Compound, Case, Method, Result
gaseous Ti(vinyl)(NMe2)3⁺, "doublet, rearranged, cation of: tris(dimethylamido)(vinyl)titanium", ωB97X-D3(BJ), shortest Ti–C interatomic distance 2.024 Å; shortest Ti–N interatomic distance 1.848 Å
gaseous Ti(MeCp)H3, name: trihydrido(methylcyclopentadienyl)titanium, ωB97X-D3(BJ), shortest center-to-ligand Ti-C distance 2.316 Å; maximum centre-to-ligand Ti–C distance 2.324 Å; distance from central Ti to ligand H 1.708 Å; angle subtended at Ti by two H atoms 110 °; smallest H-Ti-MeCp angle 108 degrees; largest H-Ti-MeCp angle 111 degrees